DFT results

DFT-PBE predicts that hcp Hf in P63/mmc has a modulus of rigidity of 56 GPa and a modulus of elasticity in tension of 143 GPa. Measurements on Hf (P63/mmc) find a shear modulus of 55.8 GPa (polycrystal average from elastic constants) and a Young's modulus of 138 GPa (hcp).